Simulation summary

bare Ru(0001), reaction Ru(EtCp)2 → C14H17Ru* + H* (by C-H scission; Ru(EtCp)2 = bis(ethylcyclopentadienyl)ruthenium) at a full inhibitor layer of butanal (bound by butanal → C4H7O* + ½ H2; 3.8 per nm²), less one molecule per cell,, 1.57 nm² cell, gas at 10 Pa by transition-state theory on rev-vdW-DF2//r2SCAN+rVV10 (remark: not checked against measurements; the inhibitors move aside, over an unknown barrier; with estimated vibrations) => Arrhenius activation energy of the reaction from the adsorbed state (250 °C) 0.18 eV, log10 of the rate constant of the reaction from the adsorbed state in s⁻¹ (250 °C) 11.1, log10 of the reverse rate constant in s⁻¹ (250 °C) 7.0, log10 of the reaction probability per collision (250 °C) -0.5
a-Al₂O₃ slab with 7.2 surface OH per nm², reaction OH* + Hthd → thd* + H2O (Hthd = 2,2,6,6-tetramethyl-3,5-heptanedione (enol)), 2.22 nm² cell, gas at 10 Pa by transition-state theory on HSE06-D3(BJ)//r2SCAN+rVV10 (remark: r2SCAN+rVV10 missed its lab check on sticking probabilities; one patch of a glass that a learned potential made; the slab has a lower form) => Arrhenius activation energy of the reaction from the adsorbed state (250 °C) 0.58 eV, log10 of the rate constant of the reaction from the adsorbed state in s⁻¹ (250 °C) 6.5, log10 of the reverse rate constant in s⁻¹ (250 °C) 9.4, log10 of the reaction probability per collision (250 °C) -0.1